First-principles data

DFT (PBEsol) run on ScGa3O6 [P-3m1] finished: mean electron mass = 0.30 m_e
DFT (PBEsol) run on BIn2N3 [P3m1] finished: mean electron mass = 0.07 m_e
r2SCAN meta-GGA run on Pd3Nb2S8 [Pbam] (remark: doubtful) finished: mean electron mass = 0.75 m_e
PBEsol+D3(BJ) run on dilithium carbonate [C2/c] (remark: doubtful: it relaxed to a cell whose proportions differ from the given one's by over 8%) finished: mean electron mass = 2.82 m_e
r2SCAN+D3(BJ) run on Sc2InN3 [P-3m1], -2% uniaxial strain along [0001] finished: mean electron mass = 0.55 m_e
PBE+D3(BJ) run on WMoSe4 [P-6m2], under biaxial strain of -1.2% in the (0001) plane finished: mean electron mass = 0.45 m_e
DFT (PBEsol) run on sinoite (disilicon dinitride oxide), under biaxial strain of -0.8% in the (001) plane finished: mean electron mass = 0.46 m_e
r2SCAN meta-GGA run on SnSi2Ge3 [Cc], under biaxial strain of -1.5% in the (001) plane finished: mean electron mass = 0.30 m_e
DFT-LDA run on Y3Sc2InN6 [Cm], under biaxial strain of -1.5% in the (010) plane finished: mean electron mass = 0.33 m_e
WC run on fluorite hafnium(IV) oxide finished: mean electron mass = 0.80 m_e
revPBE run on y-YPS, under uniaxial strain of -1% in the [100] direction finished: mean electron mass = 0.49 m_e
DFT (PBE) run on KScTi2O6 [P4/mmm] (remark: doubtful) finished: mean electron mass = 0.60 m_e
r2SCAN meta-GGA run on CdHg2Zn2S5 [Imm2], +1.5% biaxial (010) strain at constant perpendicular cell length finished: mean electron mass = 0.12 m_e
TPSS run on Mg2H2GeO5 [Imm2] finished: mean electron mass = 0.45 m_e
r2SCAN+D3(BJ) run on ScYN2 [C2] (remark: doubtful) finished: mean electron mass = 0.23 m_e
DFT (PBEsol) run on MgZn4O5 [Imm2], under uniaxial strain of +1.2% in the [010] direction finished: mean electron mass = 0.18 m_e
GFN1-xTB (tight binding) run on B2NP [Pmm2], at p = 1.5 GPa (remark: doubtful) finished: mean electron mass = 0.53 m_e
r2SCAN meta-GGA run on Ge3Si3N8 [P31c], +2% biaxial strain in the (0001) plane finished: mean electron mass = 0.35 m_e
r2SCAN+rVV10 run on MgTiGeO5 [Amm2], under biaxial strain of +2.4% in the (010) plane finished: mean electron mass = 1.05 m_e
r2SCAN+rVV10 run on PtGeO2 [P4mm] (remark: doubtful) finished: mean electron mass = 0.40 m_e
DFT-LDA run on hexagonal diyttrium dioxide sulfide [P-3m1], +2% biaxial (11-20) strain at constant perpendicular cell length finished: mean electron mass = 0.67 m_e
r2SCAN+rVV10 run on W3MoO8 [P-6m2] finished: mean electron mass = 0.63 m_e
DFT (PBE) run on Zn5S2Se3 [I-4m2], under biaxial strain of +1.5% in the (100) plane finished: mean electron mass = 0.11 m_e
DFT (PBEsol) run on Li2TaSbO6 [R3] finished: mean electron mass = 0.69 m_e